PBEsol gives YRhPO [P4/nmm] (remark: without LO-TO splitting) a highest-frequency Γ mode without LO–TO splitting of 505 cm^-1.
PET-MAD-S 1.6 (machine-learned potential) gives CdPdAu6 [I4/mmm, no. 139] (remark: without LO-TO splitting) a highest-frequency Γ mode without LO–TO splitting of 152 cm^-1.
PET-OMAD-S (machine-learned potential) gives RuIn2 [Fddd] (remark: without LO-TO splitting) a highest-frequency Γ mode without LO–TO splitting of 223 cm^-1.
rVV10 gives PtPdTe4 [P2_1/c, no. 14] (remark: without LO-TO splitting) a highest-frequency Γ mode without LO–TO splitting of 145 cm^-1.
PBEsol gives InSn [P4/mmm, no. 123] (remark: without LO-TO splitting) a highest-frequency Γ mode without LO–TO splitting of 96 cm^-1.
r2SCAN predicts that ordered Sn0.9Si0.1 [R3m, no. 160] (under biaxial strain of +2% in the (0001) plane) (remark: without LO-TO splitting) has a highest-frequency Γ mode without LO–TO splitting of 319 cm^-1.
HSE06 gives Ti2GaC [R3m, no. 160] (remark: without LO-TO splitting) a highest-frequency Γ mode without LO–TO splitting of 673 cm^-1.
HSE06 predicts that MnCo [Pmma, no. 51] (remark: without LO-TO splitting) has a highest-frequency Γ mode without LO–TO splitting of 324 cm^-1.
PET-OMAD-S (machine-learned potential) gives CsMgZn3As3 [Pmm2, no. 25] (same cell size and shape as CsCdZn3As3) (remark: without LO-TO splitting) a highest-frequency Γ mode without LO–TO splitting of 298 cm^-1.
PET-MAD-S 1.6 (machine-learned potential) gives BaMgCu2P2 [P-3m1, no. 164] (under biaxial strain of -0.5% in the (11-20) plane) (remark: without LO-TO splitting) a highest-frequency Γ mode without LO–TO splitting of 267 cm^-1.
r2SCAN predicts that Sr2LaNbO6 [Fm-3m, no. 225] (remark: without LO-TO splitting) has a highest-frequency Γ mode without LO–TO splitting of 844 cm^-1.
HSE06 predicts that PtCoSi [F-43m, no. 216] (remark: without LO-TO splitting) has a highest-frequency Γ mode without LO–TO splitting of 388 cm^-1.
HSE06 predicts that ScGe2 [Cmcm] (+3.6% uniaxial strain along [001]) (remark: without LO-TO splitting) has a highest-frequency Γ mode without LO–TO splitting of 269 cm^-1.
Experimentally, unstrained KMgF3 (cubic perovskite, Pm-3m) has a highest zone-centre phonon of 498 cm⁻¹ (highest of three infrared-active f1u modes, infrared absorption). r2SCAN predicts that perovskite KMgF3 ([001]–[110] shear strain: +3.38%) (remark: without LO-TO splitting) has a highest-frequency Γ mode without LO–TO splitting of 490 cm^-1.
MACE-MPA-0 (machine-learned potential) predicts that Hf2MoNi [P4/mmm, no. 123] (remark: without LO-TO splitting) has a highest-frequency Γ mode without LO–TO splitting of 198 cm^-1.
r2SCAN gives RbZn4P2Bi [R-3m, no. 166] (same cell size and shape as RbCd4P2Bi) (remark: without LO-TO splitting) a highest-frequency Γ mode without LO–TO splitting of 295 cm^-1.
PBEsol gives PbZn3Se2Te2 [Cm, no. 8] (same cell size and shape as CdZn3Se2Te2) (remark: without LO-TO splitting) a highest-frequency Γ mode without LO–TO splitting of 227 cm^-1.
PBEsol gives AlBN2 [P-4m2, no. 115] (remark: without LO-TO splitting) a highest-frequency Γ mode without LO–TO splitting of 940 cm^-1.
PBEsol gives Cs5CuO2Te [P4/mmm, no. 123] (at 1 GPa) (remark: without LO-TO splitting) a highest-frequency Γ mode without LO–TO splitting of 624 cm^-1.
r2SCAN+D3(BJ) gives AuGaTe2 [P1, no. 1] (under biaxial strain of -1% in the (001) plane) (remark: without LO-TO splitting) a highest-frequency Γ mode without LO–TO splitting of 244 cm^-1.
PET-MAD-S 1.6 (machine-learned potential) gives InAlPAs [Pmm2, no. 25] (uniaxial strain ∥ [001]: +0.75%) (remark: without LO-TO splitting) a highest-frequency Γ mode without LO–TO splitting of 417 cm^-1.
PBEsol gives Sr2AlNbO6 [Fm-3m] (remark: without LO-TO splitting) a highest-frequency Γ mode without LO–TO splitting of 842 cm^-1.
PBEsol gives ordered In0.5Al0.5S [C2/c, no. 15] (remark: without LO-TO splitting) a highest-frequency Γ mode without LO–TO splitting of 493 cm^-1.
PET-MAD-S 1.6 (machine-learned potential) predicts that Au2SiS3 [Cc, no. 9] (remark: without LO-TO splitting) has a highest-frequency Γ mode without LO–TO splitting of 562 cm^-1.